{"formula": "MoS₂ monolayer", "case": "one impact of a neutral 25 eV F atom, incident along the normal, on a line that passes 1.44 Å from S at the top and 1.89 Å from S at the top, slab at 0 K, depths below the host's highest atom, negative above it", "xc": "r²SCAN molecular dynamics", "remark": "one trajectory, not a mean", "E_kin of the slab at 281.6 fs [eV]": 6.12}
{"formula": "β-Si3N4(0001) with 6.0 OH and 6.0 NH per nm²", "case": "one impact of a neutral 25 eV Ar atom, incident along the normal, on a line that passes 1.51 Å from H 1.1 Å above the top and 0.44 Å from H 0.5 Å above the top, slab at 0 K, depths below the host's highest atom, negative above it", "xc": "r²SCAN molecular dynamics", "remark": "one trajectory, not a mean", "E_kin of the slab at 217.4 fs [eV]": 5.76, "E_kin of the slab at 258.2 fs [eV]": 4.53}